Computed values

compound	symmetry	theory	heat of formation [eV atom⁻¹]	experiment
orthorhombic CaZn$_2$	No. 74	r2SCAN	-0.32	formation enthalpy -22.5 kcal/mol (298 K)
rock-salt lanthanum monoxide	-	r2SCAN	-3.06	-
hexagonal HfK$_2$O$_3$	No. 193	r2SCAN	-2.75	-
trigonal lead metaantimonate	No. 162	r2SCAN	-1.55	-
Ba2Ga3Ge	P3m1	r2SCAN	-0.61	-
triclinic Ni$_2$Pd$_{13}$	No. 2	r2SCAN	0.00	-
tetragonal Al$_2$MoZn	No. 119	r2SCAN	-0.30	-
V3GaC	Cmcm	r2SCAN	-0.49	-
cubic CaGaPt	No. 198	r2SCAN	-0.89	-
Sc2AlSi2	P4/mbm	r2SCAN	-0.74	-
orthorhombic dimolybdenum carbide	-	r²SCAN+rVV10	-0.15	formation enthalpy -52.3 kJ/mol (orthorhombic, 298 K)
cubic Fe$_4$HfMn	No. 216	r2SCAN	-0.13	-
Ni2ZrGe	P21/c	r2SCAN	-0.60	-
manganese aluminum boride MAB phase	-	rev-vdW-DF2	-0.49	-
BaCu2S2	I41/amd	r2SCAN	-1.08	-
monoclinic As$_2$BaP	No. 12	r2SCAN	-0.78	-